Computed values

- O6 Pr2 Rh1 Sc1 [P21/c]: GGA-PBEsol high-frequency dielectric constant 6.14, minimum optical phonon frequency at q = 0 83 1/cm, top of the phonon spectrum at Γ with the LO–TO correction applied 675 1/cm, maximum principal value of the scandium Born effective charge tensor 4.91 e, maximum principal refractive index n_max 2.51
- B2 O6 Pb3 [R-3c]: r²SCAN high-frequency dielectric constant 4.80, minimum optical phonon frequency at q = 0 -21 1/cm, top of the phonon spectrum at Γ with the LO–TO correction applied 1284 1/cm